gas-phase reaction GaH2F → GaHF + H by a collision-limit estimate on PBE0-D3(BJ) (remark: not checked against measurements) → upper limit of log10 k∞ (k∞ in s⁻¹) at 200 °C -17.9, upper limit of log10 k∞ (k∞ in s⁻¹) at 300 °C -11.8, upper limit of log10 k∞ (k∞ in s⁻¹) at 400 °C -7.5
gas-phase reaction [MoCl5]2 → 2 MoCl5 by a collision-limit estimate on CCSD(T)//PBE0-D3(BJ) (remark: not checked against measurements; a ground state's spin is unsure) → upper limit of log10 k∞ (k∞ in s⁻¹) at 200 °C 12.5
the gas-phase reaction [LiMe]2 → 2 LiMe by a collision-limit estimate on ωB97M-V//PBE0-D3(BJ) (remark: not checked against measurements) → upper limit of log10 k∞ (k∞ in s⁻¹) at 200 °C -3.3, upper limit of log10 k∞ (k∞ in s⁻¹) at 300 °C 0.2, upper limit of log10 k∞ (k∞ in s⁻¹) at 400 °C 2.6
gas-phase reaction CoCp(C2H4)(CO) → CoCp(C2H4) + CO by a collision-limit estimate on ωB97M-V//PBE0-D3(BJ) (remark: not checked against measurements; unsure, as CCSD(T) disagrees) → upper limit of log10 k∞ (k∞ in s⁻¹) at 200 °C 9.5, upper limit of log10 k∞ (k∞ in s⁻¹) at 300 °C 11.1, upper limit of log10 k∞ (k∞ in s⁻¹) at 400 °C 12.3
gas-phase reaction SbMeCl2 → SbCl2 + Me by a collision-limit estimate on ωB97M(2)//PBE0-D3(BJ) (remark: not checked against measurements) → upper limit of log10 k∞ (k∞ in s⁻¹) at 200 °C -10.1, upper limit of log10 k∞ (k∞ in s⁻¹) at 300 °C -5.2, upper limit of log10 k∞ (k∞ in s⁻¹) at 400 °C -1.8
gas-phase reaction TiF(OH)3 → TiF(OH)2 + OH by a collision-limit estimate on r2SCAN-D4//PBE0-D3(BJ) (remark: not checked against measurements) → upper limit of log10 k∞ (k∞ in s⁻¹) at 200 °C -32.1, upper limit of log10 k∞ (k∞ in s⁻¹) at 300 °C -23.4, upper limit of log10 k∞ (k∞ in s⁻¹) at 400 °C -17.2
gas-phase reaction Si(OMe)3(OPh) → Si(OMe)3 + OPh by a collision-limit estimate on CCSD(T)//PBE0-D3(BJ) (remark: not checked against measurements) → upper limit of log10 k∞ (k∞ in s⁻¹) at 200 °C -30.0, upper limit of log10 k∞ (k∞ in s⁻¹) at 300 °C -21.3, upper limit of log10 k∞ (k∞ in s⁻¹) at 400 °C -15.2
gas-phase reaction CrO2(NMe2)2 → CrO2(NMe2) + NMe2 by a collision-limit estimate on PBE0-D3(BJ) (remark: not checked against measurements) → upper limit of log10 k∞ (k∞ in s⁻¹) at 200 °C -3.7, upper limit of log10 k∞ (k∞ in s⁻¹) at 300 °C 0.5, upper limit of log10 k∞ (k∞ in s⁻¹) at 400 °C 3.4
gas-phase reaction [Y(iPr)3]2 → 2 Y(iPr)3 by a collision-limit estimate on ωB97M-V//PBE0-D3(BJ) (remark: not checked against measurements) → upper limit of log10 k∞ (k∞ in s⁻¹) at 200 °C -3.1, upper limit of log10 k∞ (k∞ in s⁻¹) at 300 °C 1.0, upper limit of log10 k∞ (k∞ in s⁻¹) at 400 °C 3.9
gas-phase reaction Ni(CO)3(PMe3) → Ni(CO)3 + PMe3 by a collision-limit estimate on PBE0-D3(BJ) (remark: not checked against measurements) → upper limit of log10 k∞ (k∞ in s⁻¹) at 200 °C 3.1, upper limit of log10 k∞ (k∞ in s⁻¹) at 300 °C 5.8, upper limit of log10 k∞ (k∞ in s⁻¹) at 400 °C 7.8
gas-phase reaction AlCl2(dmp) → AlCl2 + dmp, dmp: 3-dimethylaminopropyl by a collision-limit estimate on r2SCAN-D4//PBE0-D3(BJ) (remark: not checked against measurements) → upper limit of log10 k∞ (k∞ in s⁻¹) at 200 °C -26.7, upper limit of log10 k∞ (k∞ in s⁻¹) at 300 °C -18.4, upper limit of log10 k∞ (k∞ in s⁻¹) at 400 °C -12.5
gas-phase reaction Co(C2H4)(CO)2(NO) → Co(CO)2(NO) + C2H4 by a collision-limit estimate on r2SCAN-D4//PBE0-D3(BJ) (remark: not checked against measurements; the functionals disagree widely; the program warned about an electronic state) → upper limit of log10 k∞ (k∞ in s⁻¹) at 200 °C 3.5, upper limit of log10 k∞ (k∞ in s⁻¹) at 300 °C 6.1, upper limit of log10 k∞ (k∞ in s⁻¹) at 400 °C 7.9
gas-phase reaction Li(acac) → Li + acac, acac: acetylacetonato by a collision-limit estimate on ωB97M(2)//PBE0-D3(BJ) (remark: not checked against measurements) → upper limit of log10 k∞ (k∞ in s⁻¹) at 200 °C -35.1, upper limit of log10 k∞ (k∞ in s⁻¹) at 300 °C -26.0, upper limit of log10 k∞ (k∞ in s⁻¹) at 400 °C -19.5
gas-phase reaction BMe(NMe2)2 → B(NMe2)2 + Me by a collision-limit estimate on CCSD(T)//PBE0-D3(BJ) (remark: not checked against measurements) → upper limit of log10 k∞ (k∞ in s⁻¹) at 200 °C -27.3, upper limit of log10 k∞ (k∞ in s⁻¹) at 300 °C -19.3, upper limit of log10 k∞ (k∞ in s⁻¹) at 400 °C -13.7
gas-phase reaction Zn(acac)2(NH3) → Zn(acac)2 + NH3, acac: acetylacetonato by a collision-limit estimate on CCSD(T)//PBE0-D3(BJ) (remark: not checked against measurements) → upper limit of log10 k∞ (k∞ in s⁻¹) at 200 °C 11.8, upper limit of log10 k∞ (k∞ in s⁻¹) at 300 °C 12.5, upper limit of log10 k∞ (k∞ in s⁻¹) at 400 °C 13.0
the gas-phase reaction SiMe3(Me-amd) → SiMe3 + Me-amd, Me-amd: N,N'-dimethylacetamidinato by a collision-limit estimate on ωB97M(2)//PBE0-D3(BJ) (remark: not checked against measurements) → upper limit of log10 k∞ (k∞ in s⁻¹) at 200 °C -24.9, upper limit of log10 k∞ (k∞ in s⁻¹) at 300 °C -17.0, upper limit of log10 k∞ (k∞ in s⁻¹) at 400 °C -11.5
gas-phase reaction AlHEt2 → AlEt2 + H by a collision-limit estimate on ωB97M(2)//PBE0-D3(BJ) (remark: not checked against measurements) → upper limit of log10 k∞ (k∞ in s⁻¹) at 200 °C -23.1, upper limit of log10 k∞ (k∞ in s⁻¹) at 300 °C -16.2, upper limit of log10 k∞ (k∞ in s⁻¹) at 400 °C -11.4
gas-phase reaction Mg(NEtMe)2 → Mg(NEtMe) + NEtMe by a collision-limit estimate on ωB97M(2)//PBE0-D3(BJ) (remark: not checked against measurements) → upper limit of log10 k∞ (k∞ in s⁻¹) at 200 °C -11.6, upper limit of log10 k∞ (k∞ in s⁻¹) at 300 °C -6.1, upper limit of log10 k∞ (k∞ in s⁻¹) at 400 °C -2.2
the gas-phase reaction Cr(CO)5(CNMe) → Cr(CO)4(CNMe) + CO, CNMe: methyl isocyanide by a collision-limit estimate on PBE0-D3(BJ) (remark: not checked against measurements) → upper limit of log10 k∞ (k∞ in s⁻¹) at 200 °C -0.6, upper limit of log10 k∞ (k∞ in s⁻¹) at 300 °C 2.9, upper limit of log10 k∞ (k∞ in s⁻¹) at 400 °C 5.4
the gas-phase reaction IrCp(CO)(NCMe) → IrCp(CO) + MeCN, NCMe: acetonitrile by a collision-limit estimate on CCSD(T)//PBE0-D3(BJ) (remark: not checked against measurements; a ground state's spin is unsure) → upper limit of log10 k∞ (k∞ in s⁻¹) at 200 °C 0.3, upper limit of log10 k∞ (k∞ in s⁻¹) at 300 °C 3.4, upper limit of log10 k∞ (k∞ in s⁻¹) at 400 °C 5.6
gas-phase reaction [GaCl2(NEt2)]2 → 2 GaCl2(NEt2) by a collision-limit estimate on PBE0-D3(BJ) (remark: not checked against measurements) → upper limit of log10 k∞ (k∞ in s⁻¹) at 200 °C -4.4, upper limit of log10 k∞ (k∞ in s⁻¹) at 300 °C 0.0, upper limit of log10 k∞ (k∞ in s⁻¹) at 400 °C 3.0
the gas-phase reaction TeCl(OtBu) → TeCl + OtBu by a collision-limit estimate on r2SCAN-D4//PBE0-D3(BJ) (remark: not checked against measurements; spin-orbit coupling is treated only roughly) → upper limit of log10 k∞ (k∞ in s⁻¹) at 200 °C -5.1, upper limit of log10 k∞ (k∞ in s⁻¹) at 300 °C -1.0, upper limit of log10 k∞ (k∞ in s⁻¹) at 400 °C 1.9
gas-phase reaction Si(OMe)3(O2CH) → Si(OMe)3 + O2CH by a collision-limit estimate on ωB97M(2)//PBE0-D3(BJ) (remark: not checked against measurements) → upper limit of log10 k∞ (k∞ in s⁻¹) at 200 °C -39.8, upper limit of log10 k∞ (k∞ in s⁻¹) at 300 °C -29.5, upper limit of log10 k∞ (k∞ in s⁻¹) at 400 °C -22.3
gas-phase reaction Fe(thd)3 → Fe(thd)2 + thd, thd: 2,2,6,6-tetramethyl-3,5-heptanedionato by a collision-limit estimate on ωB97M-V//PBE0-D3(BJ) (remark: not checked against measurements; a ground state's spin is unsure) → upper limit of log10 k∞ (k∞ in s⁻¹) at 200 °C -4.9, upper limit of log10 k∞ (k∞ in s⁻¹) at 300 °C -0.2, upper limit of log10 k∞ (k∞ in s⁻¹) at 400 °C 3.1